At the hybrid DFT (HSE06) level, Sr2Ca2MgCdP4 (Cm) shows a computed electronic band gap of 1.83 eV.
At the PBEsol+DMFT level, trigonal CoLiNa2H6 (P-3m1) shows a largest lasting magnetic moment of any d shell in the paramagnetic regime of 0.000 μ_B and a maximum equal-time d-shell moment of 1.152 μ_B.